Relaxed structures from a DFT study of Te on Sb's site at the Sb core of the 90° Shockley partial in GaSb (F-43m)

They can include metastable forms and reference structures, such as a clean host or a free molecule. Learned potentials proposed many of the starting structures, and made any amorphous part.

The defect in the dipole's cell (Ga288Sb287Te, charge -1), relaxed in r2SCAN:
576
Lattice="21.2393 -21.3152 0.0118 23.7565 21.3152 -0.032 0 0 17.3492" pbc="T T T"
Sb 22.124 -18.213 0.019
Ga 24.597 -17.319 0.013
Sb 24.486 -14.665 0.006
Sb 16.987 -14.628 0.012
Ga 19.493 -13.747 0.012
Sb 11.884 -11.099 0.016
Sb 19.446 -11.085 0.006
Ga 21.952 -10.209 0
Sb 21.971 -7.549 -0.001
Ga 31.864 -6.783 0.001
Ga 9.301 -6.627 0.015
Sb 9.209 -3.962 0.018
Sb 39.156 -4.026 0.028
Ga 4.145 -3.111 0.019
Sb 19.999 -0.456 -0.009
Sb 41.286 -0.45 0.025
Ga 1.238 0.445 0.043
Ga 38.755 0.459 0.035
Sb 30.524 3.012 -0.012
Sb 22.857 3.105 -0.013
Sb 38.362 3.112 0.008
Sb 15.519 3.238 -0.009
Ga 33.168 3.814 0.045
Ga 25.388 4.002 -0.015
Ga 40.862 4.025 -0.008
Ga 17.996 4.064 -0.008
Sb 33.129 6.535 0.017
Sb 18.066 6.697 -0.007
Sb 25.507 6.66 -0.011
Ga 28.036 7.526 -0.007
Ga 35.642 7.519 -0.005
Ga 20.55 7.574 -0.013
Sb 20.57 10.222 -0.007
Sb 28.069 10.193 -0.008
Ga 15.6 11.069 0.007
Ga 23.059 11.111 -0.013
Ga 30.589 11.077 0.005
Sb 15.562 13.708 0.039
Sb 23.017 13.767 -0.011
Sb 30.557 13.751 -0.007
Ga 18.02 14.636 0.003
Ga 25.512 14.65 -0.013
Sb 25.405 17.307 -0.014
Ga 20.371 18.206 0.003
Ga 34.336 -3.15 0.078
Sb 33.831 -0.573 0.129
Sb 3.778 -0.454 0.102
Ga 8.601 0.426 0.078
Ga 14.943 0.68 0.334
Ga 12.657 0.666 1.336
Sb 13.222 -3.862 2
Sb 11.882 3.158 2.018
Sb 28.194 -14.626 2.148
Sb 30.627 -11.098 2.133
Ga 28.173 -6.722 2.148
Ga 13.169 -6.551 2.092
Sb 28.209 -4.077 2.145
Ga 30.695 -3.289 2.134
Ga 15.849 -3.044 2.136
Te 31.086 -0.641 2.129
Ga 26.228 0.461 2.101
Sb 26.643 3.1 2.143
Ga 29.23 3.939 2.142
Ga 7.035 4.051 2.119
Ga 14.291 4.153 2.125
Ga 9.42 7.591 2.089
Sb 18.394 -18.185 2.191
Ga 20.882 -17.296 2.189
Sb 20.756 -14.643 2.179
Ga 23.246 -13.765 2.172
Ga 15.709 -13.743 2.185
Sb 15.674 -11.07 2.171
Sb 23.191 -11.111 2.167
Ga 33.129 -10.282 2.15
Ga 10.625 -10.171 2.19
Ga 18.193 -10.185 2.179
Ga 25.678 -10.224 2.165
Sb 33.108 -7.66 2.15
Sb 25.682 -7.578 2.161
Sb 10.632 -7.471 2.178
Sb 18.214 -7.518 2.183
Ga 35.558 -6.721 2.214
Ga 20.739 -6.649 2.172
Sb 5.454 -3.977 2.196
Sb 20.853 -3.988 2.177
Ga 23.378 -3.093 2.16
Ga 37.923 -3.123 2.204
Ga 7.96 -3.026 2.231
Sb 37.536 -0.479 2.222
Sb 16.405 -0.429 2.236
Sb 23.689 -0.442 2.155
Ga 18.895 0.452 2.192
Ga 42.528 0.478 2.159
Sb 34.545 2.993 2.23
Sb 4.6 3.096 2.172
Sb 19.149 3.108 2.162
Ga 21.647 4.006 2.159
Ga 37.049 3.984 2.183
Sb 29.312 6.617 2.151
Sb 21.764 6.662 2.156
Sb 36.952 6.653 2.163
Sb 14.354 6.763 2.157
Ga 31.866 7.466 2.183
Ga 16.845 7.577 2.162
Ga 24.266 7.559 2.155
Sb 16.848 10.211 2.17
Sb 24.305 10.219 2.157
Sb 31.879 10.17 2.168
Ga 19.324 11.104 2.159
Ga 26.813 11.105 2.157
Sb 19.279 13.752 2.161
Sb 26.786 13.769 2.158
Ga 21.756 14.646 2.158
Ga 29.295 14.671 2.163
Sb 21.643 17.298 2.156
Ga 24.116 18.192 2.152
Sb 23.786 20.852 2.163
Sb 35.495 -4.081 2.251
Ga 34.938 0.333 2.337
Ga 5.087 0.452 2.255
Sb 7.678 -0.362 2.416
Sb 12.666 -0.379 3.867
Ga 12.074 -2.974 4.223
Ga 10.677 4.108 4.218
Sb 10.661 6.737 4.242
Sb 24.487 -14.659 4.342
Ga 26.964 -13.77 4.332
Ga 19.503 -13.748 4.35
Sb 19.455 -11.089 4.342
Sb 26.908 -11.125 4.328
Ga 29.389 -10.253 4.309
Ga 14.395 -10.157 4.331
Ga 21.959 -10.212 4.338
Sb 21.98 -7.555 4.335
Sb 29.377 -7.622 4.317
Sb 14.405 -7.463 4.302
Ga 31.875 -6.832 4.313
Ga 24.48 -6.663 4.331
Sb 31.878 -4.218 4.301
Sb 24.584 -4.008 4.327
Sb 39.196 -4.034 4.339
Ga 19.607 -3.081 4.343
Ga 27.086 -3.125 4.324
Sb 27.351 -0.474 4.289
Sb 41.361 -0.444 4.329
Ga 29.849 0.384 4.262
Ga 1.251 0.455 4.342
Ga 38.855 0.485 4.276
Sb 30.488 2.998 4.3
Sb 15.438 3.104 4.268
Sb 22.868 3.108 4.325
Sb 38.382 3.121 4.344
Sb 8.211 3.225 4.322
Ga 17.924 3.992 4.324
Ga 25.4 4.004 4.312
Ga 40.879 4.03 4.333
Sb 18.036 6.647 4.326
Sb 25.52 6.668 4.317
Ga 20.524 7.542 4.323
Ga 28.05 7.545 4.311
Ga 35.642 7.505 4.335
Ga 13.133 7.604 4.326
Sb 13.121 10.226 4.328
Sb 20.556 10.195 4.322
Sb 28.093 10.22 4.319
Ga 15.609 11.079 4.335
Ga 23.045 11.094 4.326
Ga 30.619 11.124 4.324
Sb 15.579 13.713 4.349
Sb 23.006 13.751 4.326
Sb 30.621 13.817 4.323
Ga 18.041 14.632 4.331
Ga 25.499 14.636 4.325
Sb 25.382 17.293 4.323
Ga 20.406 18.207 4.327
Sb 22.134 -18.205 4.358
Ga 24.609 -17.309 4.354
Sb 17 -14.629 4.351
Sb 11.883 -11.109 4.355
Ga 16.951 -6.604 4.351
Ga 9.385 -6.505 4.355
Sb 17.035 -3.932 4.359
Sb 9.409 -3.794 4.359
Ga 4.112 -3.123 4.353
Sb 3.761 -0.463 4.357
Sb 19.966 -0.434 4.42
Ga 15.15 0.432 4.385
Ga 22.509 0.461 4.359
Ga 33.158 3.783 4.385
Sb 33.126 6.514 4.36
Ga 34.293 -3.238 4.457
Ga 8.791 0.658 4.691
Sb 33.908 -0.633 4.783
Ga 11.072 0.651 5.694
Sb 31.25 -0.636 6.231
Ga 30.766 -3.224 6.449
Sb 37.751 -0.477 6.449
Sb 11.824 3.14 6.366
Ga 29.211 3.962 6.449
Ga 9.432 7.575 6.432
Sb 18.39 -18.195 6.538
Ga 20.88 -17.302 6.532
Sb 20.757 -14.645 6.523
Sb 28.194 -14.616 6.516
Ga 23.25 -13.763 6.516
Ga 15.712 -13.742 6.513
Sb 15.676 -11.071 6.495
Sb 23.198 -11.106 6.509
Sb 30.634 -11.103 6.475
Ga 10.623 -10.172 6.519
Ga 18.196 -10.195 6.507
Ga 25.687 -10.214 6.495
Ga 33.118 -10.241 6.504
Sb 25.701 -7.563 6.497
Sb 33.108 -7.616 6.506
Sb 10.629 -7.475 6.521
Sb 18.223 -7.533 6.501
Ga 35.593 -6.77 6.543
Ga 20.745 -6.656 6.502
Ga 28.196 -6.697 6.487
Ga 13.163 -6.553 6.492
Sb 28.272 -4.051 6.486
Sb 5.426 -4.013 6.511
Sb 20.863 -3.998 6.497
Sb 13.208 -3.861 6.481
Ga 7.919 -3.054 6.507
Ga 23.387 -3.1 6.497
Ga 37.966 -3.143 6.501
Sb 23.732 -0.452 6.504
Ga 26.241 0.473 6.48
Ga 42.569 0.469 6.494
Sb 4.6 3.109 6.514
Sb 19.124 3.099 6.499
Sb 26.637 3.111 6.48
Ga 14.309 4.008 6.455
Ga 21.637 3.994 6.49
Ga 37.061 3.981 6.525
Ga 7.046 4.064 6.519
Sb 29.3 6.634 6.477
Sb 14.334 6.658 6.473
Sb 21.757 6.656 6.492
Sb 36.96 6.651 6.503
Ga 16.815 7.545 6.49
Ga 24.264 7.545 6.487
Ga 31.845 7.498 6.495
Sb 16.835 10.19 6.5
Sb 24.3 10.205 6.492
Sb 31.87 10.191 6.493
Ga 19.32 11.078 6.49
Ga 26.81 11.085 6.489
Sb 19.286 13.725 6.487
Sb 26.774 13.748 6.491
Ga 21.759 14.643 6.497
Ga 29.28 14.642 6.486
Sb 21.654 17.298 6.496
Ga 24.128 18.199 6.499
Sb 23.852 20.867 6.508
Sb 35.558 -4.143 6.575
Ga 15.801 -3.002 6.552
Sb 7.337 -0.438 6.613
Ga 4.857 0.446 6.565
Ga 18.663 0.459 6.58
Sb 34.555 3.007 6.598
Sb 16.063 -0.342 6.735
Ga 35.266 0.412 6.795
Sb 11.068 -0.412 8.203
Ga 30.109 0.434 8.497
Ga 29.413 -10.207 8.642
Sb 14.439 -7.516 8.637
Ga 27.117 -3.098 8.649
Ga 11.703 -3.005 8.551
Sb 27.525 -0.458 8.579
Ga 38.902 0.424 8.619
Sb 30.484 3.073 8.615
Ga 10.69 4.087 8.553
Sb 10.651 6.714 8.599
Ga 13.134 7.562 8.636
Sb 13.124 10.189 8.641
Sb 22.136 -18.209 8.703
Ga 24.607 -17.31 8.693
Sb 24.498 -14.653 8.684
Sb 16.981 -14.636 8.689
Ga 19.49 -13.749 8.69
Ga 26.962 -13.719 8.673
Sb 11.882 -11.101 8.692
Sb 19.446 -11.086 8.682
Sb 26.923 -11.078 8.667
Ga 14.404 -10.194 8.667
Ga 21.955 -10.205 8.676
Sb 29.425 -7.563 8.655
Sb 21.98 -7.545 8.675
Ga 24.487 -6.655 8.667
Ga 31.917 -6.699 8.669
Ga 9.298 -6.625 8.69
Ga 16.976 -6.644 8.672
Sb 31.961 -4.052 8.66
Sb 39.2 -4.087 8.652
Sb 9.206 -3.961 8.694
Sb 17.095 -3.982 8.665
Sb 24.604 -3.995 8.664
Ga 4.147 -3.115 8.7
Ga 19.644 -3.102 8.67
Sb 20.005 -0.455 8.669
Sb 41.395 -0.462 8.665
Ga 1.264 0.449 8.746
Ga 22.521 0.462 8.655
Sb 8.273 3.104 8.657
Sb 22.862 3.108 8.66
Sb 38.364 3.059 8.688
Sb 15.521 3.237 8.666
Ga 33.093 3.889 8.691
Ga 25.396 4.002 8.654
Ga 40.857 4.019 8.678
Ga 17.996 4.07 8.665
Sb 33.109 6.584 8.669
Sb 18.064 6.704 8.663
Sb 25.508 6.66 8.66
Ga 28.04 7.52 8.656
Ga 35.635 7.517 8.664
Ga 20.551 7.576 8.662
Sb 20.569 10.223 8.666
Sb 28.069 10.189 8.661
Ga 15.608 11.057 8.675
Ga 23.061 11.107 8.663
Ga 30.587 11.075 8.667
Sb 15.578 13.69 8.703
Sb 30.554 13.749 8.662
Sb 23.018 13.762 8.667
Ga 18.048 14.59 8.655
Ga 25.514 14.644 8.666
Sb 25.407 17.302 8.667
Ga 20.4 18.187 8.665
Ga 34.463 -3.265 8.804
Sb 3.794 -0.456 8.793
Ga 8.596 0.425 8.756
Ga 14.942 0.68 9.01
Sb 34.988 -0.687 9.257
Ga 12.656 0.665 10.01
Sb 37.577 -0.645 10.639
Sb 13.22 -3.86 10.674
Sb 11.882 3.157 10.692
Sb 28.195 -14.625 10.823
Ga 23.25 -13.757 10.847
Sb 15.651 -11.107 10.845
Sb 23.202 -11.101 10.841
Sb 30.626 -11.1 10.807
Ga 33.124 -10.283 10.818
Ga 25.69 -10.204 10.838
Sb 33.107 -7.66 10.821
Sb 25.711 -7.552 10.833
Ga 20.733 -6.656 10.845
Ga 28.204 -6.671 10.82
Ga 13.168 -6.549 10.766
Sb 20.857 -3.992 10.849
Sb 28.298 -4.016 10.818
Ga 37.993 -3.256 10.839
Ga 30.796 -3.154 10.834
Ga 23.385 -3.092 10.83
Ga 15.848 -3.042 10.811
Sb 31.072 -0.497 10.755
Sb 23.726 -0.443 10.821
Ga 26.285 0.455 10.772
Sb 19.153 3.113 10.835
Sb 26.646 3.1 10.816
Ga 29.223 3.945 10.824
Ga 36.938 3.851 10.836
Ga 21.653 4.009 10.835
Ga 7.038 4.051 10.796
Ga 14.291 4.152 10.798
Sb 29.307 6.623 10.825
Sb 36.89 6.564 10.828
Sb 21.765 6.667 10.834
Sb 14.355 6.761 10.83
Ga 9.42 7.589 10.763
Ga 16.847 7.575 10.836
Ga 24.271 7.556 10.833
Sb 16.849 10.207 10.846
Sb 24.305 10.216 10.836
Sb 31.872 10.188 10.838
Ga 19.326 11.1 10.838
Ga 26.817 11.094 10.835
Sb 19.279 13.745 10.843
Sb 26.786 13.761 10.838
Ga 21.756 14.638 10.837
Ga 29.295 14.663 10.84
Sb 21.642 17.29 10.837
Ga 24.114 18.189 10.833
Sb 18.398 -18.195 10.866
Ga 20.886 -17.296 10.867
Sb 20.758 -14.643 10.854
Ga 15.66 -13.797 10.856
Ga 10.623 -10.167 10.862
Ga 18.174 -10.208 10.852
Sb 10.631 -7.469 10.851
Sb 18.206 -7.534 10.856
Ga 35.585 -6.824 10.915
Sb 5.453 -3.984 10.876
Ga 7.957 -3.028 10.909
Sb 16.407 -0.427 10.91
Ga 5.089 0.451 10.945
Ga 18.897 0.457 10.866
Ga 42.516 0.467 10.852
Sb 34.291 2.999 10.914
Sb 4.605 3.095 10.85
Ga 31.851 7.492 10.853
Sb 23.779 20.849 10.854
Sb 35.56 -4.203 10.985
Sb 7.678 -0.364 11.098
Ga 33.535 0.429 11.143
Sb 12.667 -0.379 12.541
Ga 12.074 -2.974 12.898
Sb 15.44 3.105 12.942
Ga 10.677 4.105 12.892
Sb 10.66 6.732 12.915
Sb 22.136 -18.209 13.033
Ga 24.61 -17.31 13.029
Sb 16.974 -14.654 13.02
Sb 24.486 -14.66 13.016
Ga 19.484 -13.764 13.019
Ga 26.962 -13.77 13.006
Sb 11.883 -11.108 13.023
Sb 19.446 -11.102 13.014
Sb 26.906 -11.125 13.001
Ga 29.386 -10.251 12.982
Ga 14.393 -10.158 13.001
Ga 21.953 -10.218 13.008
Sb 21.981 -7.558 13.005
Sb 29.375 -7.619 12.988
Sb 14.406 -7.464 12.974
Ga 31.872 -6.836 12.987
Ga 24.482 -6.659 12.998
Ga 16.951 -6.605 13.022
Ga 9.385 -6.506 13.031
Sb 31.879 -4.221 12.982
Sb 39.189 -4.053 13.048
Sb 24.598 -4.003 12.992
Sb 17.036 -3.933 13.03
Sb 9.409 -3.796 13.034
Ga 4.108 -3.127 13.033
Ga 19.609 -3.08 13.011
Ga 27.103 -3.109 12.983
Sb 3.746 -0.466 13.042
Sb 27.403 -0.459 12.978
Sb 41.217 -0.462 12.954
Ga 1.229 0.448 13.036
Ga 29.919 0.404 12.955
Ga 38.635 0.443 12.951
Ga 22.527 0.458 13.023
Sb 30.453 3.035 13.018
Sb 22.876 3.107 13
Sb 38.323 3.094 12.997
Sb 8.213 3.222 12.997
Ga 17.925 3.994 12.998
Ga 25.411 3.998 12.995
Ga 40.845 3.999 12.989
Sb 18.036 6.649 13.003
Sb 25.525 6.662 12.996
Ga 20.524 7.547 13.002
Ga 28.058 7.531 13.002
Ga 35.634 7.506 13.004
Ga 13.131 7.6 12.997
Sb 13.117 10.22 12.997
Sb 20.552 10.202 13.008
Sb 28.096 10.21 13.001
Ga 15.614 11.046 13.026
Ga 23.043 11.094 13.005
Ga 30.619 11.119 13.008
Sb 23.001 13.752 13.009
Sb 30.622 13.813 13.002
Ga 18.036 14.615 13.021
Ga 25.495 14.633 13.003
Sb 25.376 17.291 13.005
Ga 20.39 18.202 13.002
Ga 34.301 -3.278 13.129
Sb 19.977 -0.433 13.087
Ga 15.151 0.434 13.058
Ga 33.068 3.894 13.093
Sb 33.1 6.586 13.053
Sb 15.586 13.671 13.063
Ga 8.796 0.656 13.368
Sb 33.846 -0.684 13.54
Ga 11.077 0.651 14.369
Sb 31.214 -0.683 14.998
Sb 11.826 3.141 15.041
Sb 30.627 -11.112 15.146
Ga 30.74 -3.28 15.145
Ga 14.309 4.01 15.129
Sb 14.333 6.659 15.147
Ga 9.43 7.569 15.103
Sb 18.369 -18.201 15.197
Ga 20.866 -17.312 15.196
Sb 20.745 -14.654 15.192
Sb 28.191 -14.621 15.189
Ga 23.239 -13.772 15.186
Ga 15.712 -13.739 15.186
Sb 15.676 -11.069 15.166
Sb 23.188 -11.115 15.18
Ga 33.114 -10.255 15.174
Ga 10.625 -10.174 15.194
Ga 18.196 -10.195 15.179
Ga 25.676 -10.224 15.167
Sb 25.686 -7.574 15.167
Sb 33.092 -7.635 15.181
Sb 10.631 -7.477 15.195
Sb 18.223 -7.533 15.172
Ga 35.569 -6.773 15.229
Ga 20.745 -6.657 15.171
Ga 28.178 -6.709 15.157
Ga 13.165 -6.553 15.164
Sb 28.243 -4.064 15.155
Sb 5.428 -4.015 15.186
Sb 20.862 -3.999 15.164
Sb 13.211 -3.861 15.153
Ga 37.919 -3.158 15.202
Ga 7.92 -3.056 15.181
Ga 23.386 -3.102 15.159
Ga 15.803 -3.001 15.223
Sb 23.735 -0.454 15.176
Sb 37.633 -0.499 15.194
Ga 4.86 0.445 15.237
Ga 18.666 0.458 15.247
Ga 26.244 0.466 15.154
Ga 42.434 0.45 15.161
Sb 34.544 3.04 15.219
Sb 4.601 3.107 15.187
Sb 19.125 3.098 15.172
Sb 26.638 3.105 15.174
Ga 29.215 3.949 15.189
Ga 21.638 3.991 15.163
Ga 37.043 4 15.19
Ga 7.046 4.061 15.192
Sb 29.303 6.625 15.183
Sb 21.759 6.653 15.167
Sb 36.959 6.665 15.172
Ga 16.817 7.538 15.173
Ga 24.266 7.543 15.164
Ga 31.843 7.504 15.215
Sb 16.837 10.18 15.193
Sb 24.301 10.204 15.168
Sb 31.869 10.195 15.187
Ga 19.314 11.089 15.178
Ga 26.811 11.083 15.167
Sb 19.272 13.741 15.19
Sb 26.775 13.746 15.166
Ga 29.281 14.639 15.164
Ga 21.746 14.652 15.176
Sb 21.633 17.311 15.182
Ga 24.111 18.204 15.175
Sb 23.764 20.864 15.173
Sb 35.512 -4.146 15.283
Sb 7.339 -0.44 15.288
Sb 16.064 -0.341 15.406
Ga 35.188 0.45 15.49
Sb 11.072 -0.413 16.876
Ga 11.706 -3.006 17.225
Ga 30.035 0.369 17.221
Ga 10.69 4.089 17.227
Ga 26.95 -13.738 17.345
Sb 26.902 -11.102 17.34
Ga 14.407 -10.191 17.34
Ga 29.39 -10.245 17.314
Sb 29.378 -7.612 17.326
Sb 14.441 -7.513 17.31
Ga 24.476 -6.666 17.339
Ga 16.978 -6.642 17.344
Sb 31.912 -4.165 17.331
Sb 17.096 -3.981 17.337
Sb 24.576 -4.006 17.335
Ga 19.645 -3.104 17.341
Ga 27.08 -3.118 17.317
Sb 27.463 -0.478 17.29
Ga 22.512 0.459 17.322
Sb 8.274 3.105 17.331
Sb 10.65 6.715 17.273
Ga 13.133 7.563 17.311
Sb 13.121 10.19 17.317
